Computed values

- Zr3WSSe7 (Pm), on the lattice of Mo3WSSe7: r2SCAN+rVV10 mean NN distance 2.534 Å, avg. NN distance at the Zr site (6 neighbors) 2.602 Å
- TiNb5W2Al4 (I4mm), +1.2% shear strain between [110] and [001]: r2SCAN mean NN distance 2.777 Å, minimum first-shell distance around Ti 2.780 Å, maximum distance from Ti to its first-shell neighbors 3.354 Å
- HfTiSb (I4mm), on the lattice of TiNbSb: r2SCAN mean NN distance 2.890 Å, avg. NN distance at the Hf site (10 neighbors) 2.928 Å
- AlMgIrTi (F-43m), on the lattice of TiIrZnAl: r2SCAN mean NN distance 2.649 Å, avg. NN distance at the Mg site (8 neighbors) 2.649 Å
- Zn<sub>4</sub>TeSeCl<sub>4</sub> (C2/m): r2SCAN+D3(BJ) (remark: doubtful: the cells may differ in a second way, such as a distortion that only some of them made, so their differences needn't come from the stated change) mean NN distance 2.428 Å
- Nb2Ti2CN3 (P2/m), on the lattice of Nb2Mo2CN3: r2SCAN mean NN distance 2.170 Å, avg. NN distance at the Ti site (6 neighbors) 2.190 Å
- RhAuMg<sub>2</sub> (Fm-3m), on the lattice of Mg2AuAg: r2SCAN mean NN distance 2.840 Å, avg. NN distance at the Rh site (8 neighbors) 2.840 Å
- RbAg<sub>2</sub>PS<sub>4</sub> (I-42m), on the lattice of Na2RbPS4: r2SCAN mean NN distance 2.422 Å, avg. NN distance at the Ag site (4 neighbors) 2.764 Å
- LaRhF6 (R-3), on the lattice of YRhF6: PBEsol mean NN distance 2.010 Å, avg. NN distance at the La site (6 neighbors) 2.321 Å
- ZnBeSe<sub>2</sub> (P3m1), -4.5% uniaxial strain along [0001], other dimensions held: r2SCAN mean NN distance 2.253 Å, minimum first-shell distance around Se 2.175 Å, maximum distance from Se to its first-shell neighbors 2.375 Å
- Rb3BAs2 (C2/c), +1.8% shear strain between [001] and [010]: r2SCAN mean NN distance 2.598 Å, minimum first-shell distance around B 1.869 Å, maximum distance from B to its first-shell neighbors 1.870 Å
- Al<sub>2</sub>GaScN<sub>4</sub> (Cmmm), +1.5% uniaxial strain along [100], other dimensions held: HSE06 mean NN distance 2.086 Å, minimum first-shell distance around Al 2.099 Å, maximum distance from Al to its first-shell neighbors 2.124 Å
- ReB2 (R-3m), +1.6% biaxial strain in the (10-10) plane, other dimensions held: r2SCAN mean NN distance 1.926 Å, minimum first-shell distance around Re 2.187 Å, maximum distance from Re to its first-shell neighbors 2.529 Å
- Ni<sub>2</sub>ZrSc (Fm-3m), on the lattice of ScZrRu2: PBEsol mean NN distance 2.769 Å, avg. NN distance at the Ni site (8 neighbors) 2.769 Å
- MoTi<sub>2</sub> (Fmmm), on the lattice of V2Mo: r2SCAN mean NN distance 2.544 Å, avg. NN distance at the Ti site (14 neighbors) 2.818 Å
- Ga<sub>3</sub>Au<sub>2</sub>Y (P6/mmm), on the lattice of YRh2Ga3: r2SCAN mean NN distance 2.651 Å, avg. NN distance at the Au site (6 neighbors) 2.564 Å
- Na2TlInCl4 (P2/m), on the lattice of Na2TlInBr4: r2SCAN mean NN distance 3.084 Å, avg. NN distance at the Cl site (6 neighbors) 3.162 Å
- BiNaK<sub>2</sub> (F-43m), on the lattice of K2NaSb: r2SCAN mean NN distance 3.504 Å, avg. NN distance at the Bi site (8 neighbors) 3.504 Å
- Sn<sub>2</sub>Cd<sub>2</sub>HgTe<sub>5</sub> (Imm2), on the lattice of HgPb2Sn2Te5: r2SCAN mean NN distance 3.085 Å, avg. NN distance at the Cd site (6 neighbors) 3.139 Å
- Ca<sub>6</sub>S<sub>5</sub>Se (C2/m), -3% uniaxial strain along [100], other dimensions held: r2SCAN mean NN distance 2.802 Å, minimum first-shell distance around Ca 2.765 Å, maximum distance from Ca to its first-shell neighbors 2.898 Å
- B<sub>2</sub>Al<sub>4</sub>AsSb<sub>5</sub> (P3m1), +6.75% shear strain between [0001] and [1-100]: r2SCAN mean NN distance 2.431 Å, minimum first-shell distance around As 2.459 Å, maximum distance from As to its first-shell neighbors 2.513 Å
- Sn<sub>2</sub>LiI<sub>5</sub> (C2), +2% uniaxial strain along [100], other dimensions held: r2SCAN mean NN distance 2.993 Å, minimum first-shell distance around I 2.889 Å, maximum distance from I to its first-shell neighbors 3.456 Å
- HgNi<sub>2</sub>FeN (P4/mmm), on the lattice of FeNi2ZnN: r2SCAN mean NN distance 2.031 Å, avg. NN distance at the Hg site (12 neighbors) 2.661 Å
- NbCa<sub>5</sub>O<sub>6</sub> (C2/m), +2.4% uniaxial strain along [100], other dimensions held: PBEsol mean NN distance 2.283 Å, minimum first-shell distance around Ca 2.332 Å, maximum distance from Ca to its first-shell neighbors 2.487 Å
- Sn<sub>2</sub>Hg<sub>3</sub>Se<sub>4</sub>Te (R3m): r2SCAN (remark: doubtful) mean NN distance 2.915 Å
- RbKNaAs (F-43m), on the lattice of RbKNaSb: PBEsol mean NN distance 3.524 Å, avg. NN distance at the As site (8 neighbors) 3.524 Å
- Fe<sub>2</sub>BaPAs (I4mm), +1.5% uniaxial strain along [100], other dimensions held: r2SCAN mean NN distance 2.449 Å, minimum first-shell distance around As 2.302 Å, maximum distance from As to its first-shell neighbors 2.314 Å
- Pd8B3C (P422), on the lattice of Co8B3C: PBEsol mean NN distance 2.090 Å, avg. NN distance at the Pd site (4 neighbors) 2.091 Å
- Sc4PdNi2Cu (R-3m), +4.5% shear strain between [0001] and [1-100]: r2SCAN mean NN distance 2.749 Å, minimum first-shell distance around Cu 2.750 Å, maximum distance from Cu to its first-shell neighbors 2.800 Å
- SnHfSe<sub>4</sub> (C2/m), on the lattice of HfSnS4: r2SCAN+D3(BJ) mean NN distance 2.639 Å, avg. NN distance at the Se site (3 neighbors) 2.653 Å
- HfVCN (I-4m2), on the lattice of TiHfCN: r2SCAN mean NN distance 2.159 Å, avg. NN distance at the V site (6 neighbors) 2.231 Å
- Ti2CoAl3 (R-3m), on the lattice of Ti2AgAl3: r2SCAN mean NN distance 2.685 Å, avg. NN distance at the Co site (6 neighbors) 2.551 Å